According to r2SCAN+rVV10//rev-vdW-DF2, the reaction Zr(CH3)Cp2Cl* + H* → ZrCp2Cl* + CH4* on Al-terminated D023-ZrAl3(110) (remark: the same calculation in rev-vdW-DF2 missed its lab check; a lower minimum lies just before the saddle) has an activation barrier from the separately adsorbed reactants of 0.72 eV.
At the HSE06 level, the N–N complex (N(O)–N(O)) in sinoite (Si₂N₂O) (charge -1, spin 1/2, about Cs symmetry, nucleus: N with 2 Si at 1.62 Å, part of the defect, 4.02 Å from the atom with the most spin) (remark: this charge is never the stable one) shows a net p spin on the atom (in its PAW sphere) of 0.006 electrons.
At the DD-PBE0 on HSE06 geometries level, Au incorporated on the Ga sublattice (Au(Ga)) in zinc-blende GaAs in F4̄3m (charge 0, spin 1, about C3v symmetry, nucleus: Ga with 4 As at 2.45 to 2.47 Å, 3.99 Å from the atom with the most spin, mean of 6 alike) (remark: the ground state is unsure; sensitive to the k-mesh; the isotropic part lacks core polarization) shows an isotropic ⁶⁹Ga hyperfine coupling a of -3.09 MHz and an axial ⁶⁹Ga hyperfine coupling b (A∥ = a + 2b) of 2.68 MHz.
At the r2SCAN+rVV10 level, the band of the antisymmetric N-H stretch of weakly hydrogen-bonded NH2 bonded to Al (6 modes per cell) at the reacting site before the step N-H* + HfCl4 → N-HfCl3* + HCl on (101̄0) surface of AlN with one NH₂ group bonded to each outermost aluminum and one hydrogen atom to each outermost nitrogen (A_cell = 0.9 nm²) (remark: not checked against measurements) shows an infrared intensity (per cell, field normal to the surface) of 1.8 km/mol.
At the PBEsol level, the band of the Si-O stretch of OH bonded to Si (mixed with the Si-O stretch of O bonded to Hf and Si; the higher in wavenumber of 2 such; one mode per cell) at the reacting site after the step O-H* + O-HfCl3* → (O)2HfCl2* + HCl (earlier: HfCl4 binds at O-H and loses Cl as HCl) on a-SiO₂ (4.1 OH/nm²) (A_cell = 1.5 nm²) (remark: not checked against measurements; one small patch, and a learned potential made the glass; the product may have lower forms) shows an infrared intensity (per cell, field normal to the surface) of 32 km/mol.
At the HSE06-D3(BJ)//r2SCAN+rVV10 level, the etch step CF3I(g) → CF3 (on 1 O) + I (on 1 Al), with the surface's O-Al and O-Al formed, and O-Al parted (CF3I breaking its C-I bond) on amorphous Al₂O₃ with no adsorbates or capping groups (1.11 nm² slab model) (remark: one patch of a glass that a learned potential made) shows a calculated gap of the thin slab with its surface states (before the step) of 5.36 eV, a highest occupied level of the slab (before the step, relative to vacuum) of -8.05 eV, a lowest unoccupied level of the slab (before the step, relative to vacuum) of -2.69 eV, a calculated gap of the thin slab with its surface states (at the transition state) of 3.12 eV and a calculated gap of the thin slab with its surface states (with the products adsorbed) of 3.96 eV.
According to PBE0-D3(BJ)/SMD//B3LYP-D4, the aqueous cleavage of the Si-O bond of Si(CH2CH2CF3)(OH)2-OSiH3 (a cluster model of a low-k film or a silane's monolayer) by HF (3 further explicit waters, etchant at 1 mol/L, associative path) (remark: this method missed its lab check) has a Gibbs energy barrier at 25 °C (largest rise from the reactants or any minimum reached first) of 65.7 kJ/mol and a log10 of the Eyring rate per bond in s⁻¹ (25 °C, 1 mol/L of etchant) of 1.3.
At the r2SCAN level, the Ca–S complex (Ca(Ga)–S(N)) in wurtzite GaN in P6₃mc (total magnetic moment 1 μB for q = +1 and 0 μB for q = 0) (remark: one charge would lose its carrier to a band; this method missed its lab check) shows a transition level above valence band (+1/0) of -0.04 eV and a transition level below conduction band (+1/0) of 2.41 eV.
According to r2SCAN, an O atom (bonded to 2 In and 1 Ga; 3.15 Å from the defect) at an O vacancy (charge +2; the missing O was bonded to 3 Ga; nearest metals Ga at 1.6 Å, Ga at 2.1 Å, Ga at 2.7 Å, Ga at 2.7 Å and In at 3.2 Å) in amorphous InGaZnO₄ quenched at 3 K/ps (remark: such values missed their lab check; a learned potential made the glass; includes a lasting rearrangement of the glass) has a quadrupole coupling C_Q of ¹⁷O of -5.34 MHz and a field-gradient asymmetry η of 0.56.
According to RPBE//rev-vdW-DF2, the breakup of surface-bound HCOOH into adsorbed HCO and OH fragments on the (0001) face of ruthenium already carrying 5.9 CH₃ per square nanometer (lateral cell area: 1.02 nm²) (remark: an adsorbed state may be short-lived) has a reverse activation barrier from the separately adsorbed products of 0.81 eV.
According to DD-PBE0 on HSE06 geometries, the Al–Ti complex (Al(Mg)–Ti(Mg)) in periclase (MgO) (charge +1, spin 1, about C2v symmetry, nucleus: O with 5 Mg at 2.05 to 2.11 Å and 1 Ti at 2.17 Å, 2.17 Å from the atom with the most spin, mean of 2 alike) has an isotropic ¹⁷O hyperfine coupling a of 0.90 MHz, an axial ¹⁷O hyperfine coupling b (A∥ = a + 2b) of -1.52 MHz, a quadrupole coupling eQVzz/h of ¹⁷O of 0.27 MHz and a net spin on the atom (in its Voronoi cell) of 0.046 electrons.
According to RPBE at r2SCAN's lattice, the Mg–Si complex (Mg(Ga)–Si(Ga)) in 3C-GaP (charge 0, Cs symmetry, local vibrational mode: the highest of 4 found about its light atoms, mainly a stretch of P-Si) has a harmonic wavenumber (64-site cell, one k-point) of 479 cm-1.
According to HSE06, Cl on O's site next to a vacancy of O in monoclinic ZrO2 in P21/c (charge 0, spin 1/2, on the O site with 3 Zr at a mean 2.09 Å and the O site with 3 Zr at a mean 2.09 Å, about C1 symmetry, nucleus: Zr with 6 O at 2.03 to 2.32 Å and 1 Cl at 2.47 Å, 4.59 Å from the atom with the most spin) (remark: hardly checked against measurements for such a metal; much of the isotropic part may be the PAW potential's error; the isotropic part is numerically unsure by about 3 MHz; the orbital term is left out, and may be large; the isotropic part lacks core polarization) has a principal ⁹¹Zr hyperfine value (smallest in size) of -4.86 MHz, a principal ⁹¹Zr hyperfine value (middle in size) of -5.12 MHz and a principal ⁹¹Zr hyperfine value (largest in size) of -7.05 MHz.
At the r2SCAN+rVV10 + harmonic transition-state theory on rescaled r2SCAN geometries and vibrations level, Brᵢ diffusion in TiSi in Pnma (ground state Br_Si with the Si atom pushed out, slow axis [001]) (remark: not checked against measurements; the lowest interstitial has a host atom off its site, which may take a high barrier to reach; in the undisturbed crystal it would dissolve less, bind to vacancies more strongly and perhaps move faster; the small cell strains the interstitial, raising its energy; the small cell strains the saddle, raising its energy; one saddle of the network is mostly a move of host atoms, with an assumed prefactor; most of the impurity would be trapped at vacancies, so a measured diffusivity would be lower; reaching this path from the most stable site may cost more) shows a log10 of the diffusivity in m²/s (100 °C) of -31.1, a log10 of the diffusivity in m²/s (400 °C) of -20.4, a log10 of the diffusivity in m²/s (800 °C) of -15.5, an activation energy of diffusion (Arrhenius slope at 400 °C) of 1.77 eV and a log10 of the diffusion prefactor D0 in m²/s (400 °C) of -7.1.
At the RPBE//rev-vdW-DF2 level, Si₂H₆(ads) on C54-TiSi₂(111) (Si-term., 5.9 I/nm² preadsorbed) (lateral cell area: 1.36 nm²) (remark: the same calculation in rev-vdW-DF2 missed its lab check on clean surfaces; the layer has a lower arrangement that the search missed) shows an adsorption energy (negative if bound) of 0.38 eV.
At the transition-state theory with Eckart tunneling on PW6B95-D3(BJ)//ωB97X-D3(BJ) level, the homogeneous gas reaction SiCl(CH₃)₃ + SiF₂ → CH₃Si(CH₃)₂SiClF₂ (bond insertion) (remark: the same calculation in ωB97M-V missed its lab check on rates; may be far slower at low pressure) shows a log10 of the rate constant in cm³ molecule⁻¹ s⁻¹ (100 °C, high-pressure limit) of -23.4, a log10 of the rate constant in cm³ molecule⁻¹ s⁻¹ (200 °C, high-pressure limit) of -21.6, a log10 of the rate constant in cm³ molecule⁻¹ s⁻¹ (300 °C, high-pressure limit) of -20.4 and a log10 of the rate constant in cm³ molecule⁻¹ s⁻¹ (400 °C, high-pressure limit) of -19.5.
At the harmonic transition-state theory on optB88-vdW//rev-vdW-DF2 level, the surface reaction SiH₃Cl* → SiH₃* + Cl* on CsCl-type RuSi (110), Ru/Si-terminated, carrying 7.2 Cl per nm² beforehand (lateral cell area: 0.97 nm²) (remark: the same calculation in rev-vdW-DF2 missed its lab check on clean surfaces' barriers; the saddle has no imaginary mode on a rigid slab; the surface itself rearranges; the layer rearranges into a higher form than its reference, and a lower one may exist) shows a log10 of the backward rate constant in s⁻¹ (300 °C, per site at unit coverages) of 7.6 and a log10 of the reaction probability per collision from the gas (300 °C, if the layer doesn't block it) of -5.7.
According to HSE06, the Mg–Cu complex (Mg(Hf)–Cuᵢ) in m-HfO₂ (charge +2, spin 1/2, about C1 symmetry, nucleus: Mg with 7 O at 2.02 to 2.44 Å and 1 Cu at 2.49 Å, part of the defect, 2.15 Å from the atom with the most spin) (remark: the isotropic part lacks core polarization) has a principal ²⁵Mg hyperfine value (smallest in size) of 1.44 MHz, a principal ²⁵Mg hyperfine value (middle in size) of 2.36 MHz and a principal ²⁵Mg hyperfine value (largest in size) of 2.38 MHz.
According to transition-state theory on r2SCAN+rVV10, the etch step (*Ge)SiF3 + H2O(g) → *GeH + SiF3(OH)(g) (H2O breaking the last Si-Ge back bond) on H-terminated Ge(111) (one H per surface Ge atom) (1.25 nm² slab model) (remark: this method missed its lab check on barriers) has a log10 of the rate of crossing the barrier in s⁻¹ (from the gas at 1 Torr, per free site, 25 °C) of -15.2, a log10 of the rate of crossing the barrier in s⁻¹ (from the gas at 1 Torr, per free site, 250 °C) of -7.7, a log10 of the rate of crossing the barrier in s⁻¹ (from the gas at 1 Torr, per free site, 600 °C) of -3.5, a log10 of the rate constant of crossing the barrier in s⁻¹ (from the adsorbed state, 25 °C) of -9.0 and a log10 of the rate constant of crossing the barrier in s⁻¹ (from the adsorbed state, 250 °C) of -0.2.
According to r2SCAN, a RhSi(100) slab in P2₁3 (B20 structure, 18.7 Å slab, relaxed in the 1×1 cell, cut between atomic planes 1.43 Å apart, with Rh and Si outermost on both sides) has a work function of 4.54 eV.
At the HSE06-D3(BJ)//r2SCAN+rVV10 with a ωB97M-V cluster correction level, the reaction Si2Cl6(g) → Si2Cl5* + Cl* (dissociative adsorption) at the two atoms of one dimer (bare Si and bare Si) on otherwise Cl-terminated Si(001)-(2×1) (lateral cell size 2.36 nm²) (remark: r2SCAN+rVV10 missed its lab check on barriers) shows an activation barrier (from the adsorbed state) of 0.68 eV, a transition-state energy (relative to the separated reactants) of -0.13 eV, a reverse barrier of 2.19 eV and an overall barrier (largest rise from any state to a later one) of 0.68 eV.
At the r2SCAN+rVV10 level, the reaction C=C + HCl → C(Cl)-CH of one molecule with one C=C bond in hydrogenated a-C containing 36 atom % H (C₉₆H₅₄ supercell) (at one 1.32 Å bond picked as typical, with the attacked C bonded to 3 C, and the double bond's other C to 3 C at angles of 116° and 126° to the bond, with the molecule beside it, before it reacts) (remark: the glass is a bond-switching model) shows a distance from the attacked C to the double bond's other C of 1.32 Å, a distance from the attacked C to the molecule's Cl of 3.98 Å, a distance from the molecule's Cl to the transferred H of 1.31 Å and a distance from the double bond's other C to the transferred H of 2.83 Å.
According to r2SCAN, Zn at the Σ5 (310)[001] symmetric tilt grain boundary in bcc W (substituted for W, areal solute concentration 3.15 atoms/nm²) has a shortest Zn-W distance of 2.56 Å, a Bader charge of the Zn solute of -0.19 e and an expansion normal to the boundary, relative to the clean one of -0.08 Å.
At the r2SCAN with half a core hole level, an O atom (neighbours Ga at 1.81 Å (which has 4 O), Ga at 1.84 Å (5 O), Zn at 2.06 Å (4 O)) in amorphous oxide of Ga and Zn in the atomic ratio 2:1 (melt-quench model no. 8, without defects, 1 eV smearing, energy calibration from the experimental ZnO peak position) (remark: such values missed their lab check; a learned potential made the glass) shows an onset of the O K-edge absorption (where the cross-section reaches 0.25 Mb) of 532.74 eV, a centroid of the O K-edge absorption (over 528 to 548 eV) of 539.23 eV and a peak energy of the O K-edge absorption (the only peak) of 536.6 eV.
According to RPBE-D3(0) on r2SCAN+rVV10 geometries, single Se atom on free-standing 1H-MoS₂ (monolayer), two S vacancies, one per face, at the shortest possible distance (translocation transition state) (remark: bonds of the sheet break open) has a net spin moment of 2 μB.
At the G0W0@ωB97X-D3(BJ)//ωB97X-D3(BJ) level, gaseous Rh(Me-amd)(C2H4) (name: (N,N'-dimethylacetamidinato)(ethylene)rhodium) (remark: not checked against measurements) shows a binding energy of occupied level 13 (counted from the highest, with levels of like energy grouped) of 14.8 eV, a binding energy of occupied level 14 (counted from the highest, with levels of like energy grouped) of 15.5 eV, a binding energy of occupied level 15 (counted from the highest, with levels of like energy grouped) of 16.2 eV, a binding energy of occupied level 16 (counted from the highest, with levels of like energy grouped) of 17.3 eV, a binding energy of occupied level 17 (counted from the highest, with levels of like energy grouped) of 18.9 eV and a binding energy of occupied level 18 (counted from the highest, with levels of like energy grouped) of 21.1 eV.
According to G0W0@r2SCAN + r2SCAN+rVV10 relaxation energies, Ni at an interstitial site (Niᵢ) in ordered GeSe₀.₂₅S₀.₇₅ in P1̄ (ordered phase of the alloy) (remark: a lower state may be missing; less sure for a partly filled d or f shell; not converged with the cell's size; not checked against measurements) has a transition level above valence band (+1/0) of 0.61 eV.
At the HSE06 level, B incorporated on the N sublattice (B(N)) in ordered In₀.₁₂₅Al₀.₈₇₅N in Cm (alloy with ordered site occupancy, 2a crystallographic site with 4 adjacent aluminum atoms, 1.94 Å away on average) shows a distance from the B atom to its nearest neighbour, N (charge +6) of 1.46 Å and a displacement of the B atom from the lattice site (charge +6) of 2.28 Å.
At the optB88-vdW//rev-vdW-DF2 level, H–I bond scission in adsorbed HI to give adatoms on chlorine-precovered Mo(110) (8.9 Cl atoms/nm²) (lateral cell area: 1.12 nm²) (remark: the same calculation in rev-vdW-DF2 missed its lab check on clean surfaces' barriers; the layer rearranges into a higher form than its reference, and a lower one may exist; the barrier may be too low, as DFT didn't follow the whole path) shows an activation barrier from the adsorbed reactant of 0.58 eV, a reverse activation barrier from the separately adsorbed products of 1.14 eV and an energy of the transition state relative to the gas-phase reactant of 0.33 eV.
According to ωB97M-V/SMD//B3LYP-D4, the aqueous cleavage of the Si-Si bond of SiF3-SiH2PH2 (a cluster model of phosphorus-doped silicon) by F⁻ (associative pathway, 3 additional explicit waters, etchant concentration 1 mol/L) (remark: this method missed its lab check) has a Gibbs energy of the first intermediate relative to the separated reactants (adduct, 25 °C) of -23.6 kJ/mol, a Gibbs energy of the second transition state relative to the separated reactants (Si-O forms, 25 °C) of -7.4 kJ/mol, a Gibbs energy of the second intermediate relative to the separated reactants (adduct, 25 °C) of -8.7 kJ/mol, a Gibbs energy of the third transition state relative to the separated reactants (Si-Si breaks and 2 H transfers, 25 °C) of 44.0 kJ/mol and a Gibbs energy of the product complex relative to the separated reactants (25 °C) of -136.9 kJ/mol.
According to r2SCAN, tetragonal ZrO₂:Mg,Nb (P42/nmc, 6.25% Mg and 12.5% Nb relative to all cations) (fully relaxed, single Zr₂₆Nb₄Mg₂O₆₄ SQS) (remark: not checked against measurements) has a mean optical permittivity of 5.12.
At the RPBE on r2SCAN+rVV10 geometries level, a zero-bias MIM junction of FE Hf₀.₅Zr₀.₅O₂(111) (Pca2_1) with Ru(0001) on both sides (6 cation planes thick, ordered alloy, hcp Ru strained to fit the film, abrupt single-domain model, polarization counted from cubic fluorite, with Mo in place of the metal of the electrode's first plane at its top interface) (remark: not checked against measurements; such voltages were far off in lab checks, mostly with the wrong sign) shows a built-in voltage (top electron barrier minus bottom, at zero displacement field) of -0.56 V.